Computed values

formula, symmetry, system, method, remark, result
"layered hexagonal Zn0.67Mg0.33O doped with 8.33 cat% Ca, held flat", -, "stress-free, one quasi-random Zn28Mg16Ca4O48 cell", DFT-PBEsol, not checked against measurements, lattice parameter a 3.490 Å; lattice constant c 4.385 Å
Co, Fm-3m, "Ti_Co-C_i pair, 108-site supercell, 3.05 Å apart, sharing 3 host neighbours, C beside 6 Co", DFT (r2SCAN), -, local magnetic moment on Ti 0.69 Bohr magnetons; local magnetic moment on C 0.14 Bohr magnetons
GaP (gallium phosphide), -, "hafnium-on-gallium substitution, charge 0, spin 1/2, about D2 symmetry, nucleus: Hf with 4 P at 2.49 Å, part of the defect and with the most spin", hybrid DFT (HSE06), "hardly checked against measurements for such a metal; the orbital term is left out, and may be large; the isotropic part lacks core polarization", smallest-magnitude principal value of the ¹⁷⁷Hf hyperfine tensor 7.00 MHz; ¹⁷⁷Hf principal hyperfine coupling constant (middle by magnitude) -13.1 MHz; ¹⁷⁷Hf principal hyperfine coupling constant (largest in magnitude) -26.8 MHz
β-Ga2O3, C2/m, "complex of an iron-on-gallium substitution and a lithium-on-gallium substitution, charge -2, spin 5/2, on the Ga site with 6 O at a mean 2.00 Å and the Ga site with 6 O at a mean 2.00 Å, about C1 symmetry, nucleus: O with 1 Ga at 1.79 Å, 1 Fe at 1.86 Å and 1 Li at 2.06 Å, 1.86 Å from the atom with the most spin", hybrid DFT (HSE06), -, principal component of A(¹⁷O) with the smallest absolute value -11.2 MHz; principal component of A(¹⁷O) with the second-largest magnitude -15.4 MHz; ¹⁷O HFC principal value Aii (greatest in magnitude) -19.7 MHz; core-polarization contribution to the ¹⁷O isotropic hyperfine coupling constant 6.14 MHz